First-principles data

- decomposition of surface-bound MoOBr3 to surface-bound MoOBr2 and Br on Mo(110) with 8.9 coadsorbed C atoms per nm², supercell area of 1.12 nm²: harmonic transition-state theory on r2SCAN+rVV10//rev-vdW-DF2 (remark: the same calculation in rev-vdW-DF2 missed its lab check on clean surfaces' barriers; the surface itself rearranges; the layer rearranges into a higher form than its reference, and a lower one may exist; an adsorbed state may be short-lived; the layer rearranges into a lower form than its reference; the layer has a lower arrangement that the search missed; may include a further rebuilding of the surface) base-10 logarithm of the per-site reverse rate constant in s⁻¹ at 300 °C and unit coverages 2.4